Crystal; Symmetry; System; Theory; Remark; Result
ilmenite CdSnO3; R-3; Si substituting for Sn, 1 in 8; HSE06; doubtful: it includes the strain energy of another functional's geometry; substitutional energy -2.58 eV
In2MnZr2S6; C2/m, No. 12; -; SCAN+rVV10; not the ground state; "calculated widest DOS gap near the Fermi level E_F 0.621 eV; calculated energy gap between occupied and unoccupied states 0.621 eV"
half-Heusler LuPtSb(110) slab; F-43m, No. 216; 6.8 Å thick film; r²SCAN; doubtful: it includes the strain energy of another functional's geometry; surface energy γ 1.30 J m⁻²
RbNiBr3; P63/mmc, No. 194; -; PBEsol+DMFT; not the ground state; "maximum dynamically screened moment of a d shell in the paramagnetic state 1.878 μB; largest equal-time local magnetic moment of any d shell 1.911 μB"
AgCu5Zn4; P4/mmm; (101) surface, 8.6 Å film; HSE12s; -; calculated electronic band gap 0.00 eV
Hf2Sb(001) slab; I4/mmm, No. 139; 4.7 Å thick film; r²SCAN; -; "nearest-neighbor distance averaged over all atoms 2.888 Å; slab thickness between the outermost nuclei 2.845 Å; shortest nearest-neighbor distance 2.845 Å"
Ti4Fe2As3; -; thin film exposing the (010) face, thickness ≈ 11 Å, indexed as {10-10} in the underlying hexagonal cell, Zr substituted for the outermost Ti; r²SCAN; -; WF 3.56 eV
YScCu; I4mm; neutral Sc vacancy, 27-atom cell; N12; -; DOS within ~0.4 eV of E_F 1.194 states/eV per atom